DFT results

Compound  Case  Functional  Remark  Hf 4f7/2 CLS relative to the substrate component [eV]  Hf 4f7/2 CLS in the initial-state approximation, relative to the substrate peak [eV]  ΔBE_final(Hf 4f7/2) vs. substrate peak [eV]
(-111)-oriented monoclinic HfO2 after surface hydroxylation (2.3 × 10¹⁴ terminal and 2.3 × 10¹⁴ bridging OH groups/cm²)  surface Hf atom (bonded to 6 O, and to O of the adsorbate; 1.6 Å below the adsorbate-free surface's top heavy atom; one of 2 alike) beside the adsorbed product of the step O-Hf(OMe)3* + H2O → O-Hf(OH)(OMe)2* + MeOH (earlier: Hf(OMe)4 monomer binds at O-H and loses OMe as MeOH), at a coverage of 0.76/nm²  r²SCAN ΔSCF on r²SCAN+rVV10 geometries  its lab check passed, but had no case like this; the product may have lower forms; less sure for a transition metal in a compound  0.17  0.04  0.13